| compound | symmetry | case | method | remark | ¹⁸³W Fermi contact coupling a_iso [MHz] |
|---|---|---|---|---|---|
| monoclinic HfO2 | P21/c | Ba on Hf's site next to W on Hf's site, charge -2, spin 1, about C1 symmetry, nucleus: W with 7 O at 1.94 to 2.27 Å, part of the defect and with the most spin | hybrid DFT (HSE06) | transition-metal guests' couplings missed their lab check; much of the isotropic part may be the PAW potential's error; the PAW potential made test molecules' isotropic parts too large; the orbital term is left out, and may be large; the isotropic part lacks core polarization; in a test radical the isotropic part was over 25% off the all-electron value | -174 |